1. V₈Ir (space group I4/mmm, #139): r²SCAN DOS within ~0.2 eV of EF 1.073 states/eV per atom